r²SCAN+rVV10 gives RbInCl₂F₂ in #123 a largest principal effective mass of holes of 2.64 m_0, a vertical energy spacing from the valence band edge to the next band below of 0.51 eV, a minimum energy separation to the next conduction band for states near the CBM of 2.94 eV, a minimum energy spacing between the highest and second-highest valence bands near the band edge of 0.25 eV, an energy of the lowest opposite-spin conduction state above the conduction band minimum of 0.00 eV and an abs(Ev↑ − Ev↓) of 0.00 eV.
DFT (PBE) predicts that KY₂Ga₆ in #191 has a mean atomic volume of 23.9 Å3/atom.
HSE06 hybrid DFT gives BeAl2Se4 in I-4 a calculated lowest direct bandgap of 3.28 eV.
r2SCAN meta-GGA predicts that MgCoSi in #129 has a formation energy of -0.32 eV atom⁻¹.